* monoclinic HfO2 [P21/c], Nb on Hf's site next to a vacancy of O, on the O site with 3 Hf neighbours at a mean 2.08 Å, net spin 1 μB at charge +2 and 0 μB at charge +1: DD-r2SCAN (+2/+1) level relative to the valence band maximum 4.03 eV, (+2/+1) level's depth below the conduction band minimum 2.55 eV
* alpha-Si3N4 [P31c], Sn on Si's site, on the 6c site with 4 N neighbours at a mean 1.74 Å: G0W0@r2SCAN + r2SCAN relaxation energies (remark: the host's gap may be too narrow; not converged with the cell's size; not checked against measurements) (0/-2) level relative to the valence band maximum 4.80 eV
* Zr substituting for W adjacent to V_Se in free-standing monolayer 2H-WSe2: dielectric-dependent range-separated hybrid r2SCAN (remark: such values missed their lab check) (+1/0) level relative to the valence band maximum 0.14 eV, (+1/0) level's depth below the conduction band minimum 2.44 eV, position of the +1/0 defect transition level relative to E_vac -5.63 eV, (0/-1) level relative to the valence band maximum 0.92 eV, (0/-1) level's depth below the conduction band minimum 1.65 eV, position of the 0/-1 defect transition level relative to E_vac -4.84 eV
* zinc-blende silicon carbide, Ir replacing Si: G0W0@r2SCAN + r2SCAN relaxation energies (remark: spin-orbit coupling matters here, and is left out; less sure for a partly filled d or f shell; a charge may not be stable; not converged with the cell's size; not checked against measurements) (+2/+1) level relative to the valence band maximum -0.18 eV
* zinc-blende SiGe, interstitial C, chemically ordered alloy, total spin moment of 0 μ_B in the 0 charge state and 1 μ_B in the -1 charge state: DD-r2SCAN (0/-1) level relative to the valence band maximum 0.78 eV, (0/-1) level's depth below the conduction band minimum 0.31 eV
* w-aluminum nitride, Cd replacing Al, μ_tot(q = 0) = 1 μB, μ_tot(q = -1) = 0 μB: HISS (remark: this method missed its lab check) (0/-1) level relative to the valence band maximum 1.35 eV, (0/-1) level's depth below the conduction band minimum 5.27 eV
* an adatom of Sc on free-standing monolayer 2H-WS2: r2SCAN+rVV10 (remark: such values missed their lab check) (+2/+1) level relative to the valence band maximum 0.07 eV, (+2/+1) level's depth below the conduction band minimum 1.90 eV, position of the +2/+1 defect transition level relative to E_vac -5.88 eV, (+1/0) level relative to the valence band maximum 1.38 eV, (+1/0) level's depth below the conduction band minimum 0.60 eV, position of the +1/0 defect transition level relative to E_vac -4.58 eV
* ZrO2 [Pca21], interstitial Co: r2SCAN with HSE06 band edges (remark: a lower state may be missing; less sure for a partly filled d or f shell; the host's gap may be too narrow) (+3/+2) level relative to the valence band maximum 1.94 eV, (+3/+2) level's depth below the conduction band minimum 3.56 eV, (+2/+1) level relative to the valence band maximum 2.59 eV, (+2/+1) level's depth below the conduction band minimum 2.91 eV, (+1/0) level relative to the valence band maximum 3.81 eV, (+1/0) level's depth below the conduction band minimum 1.69 eV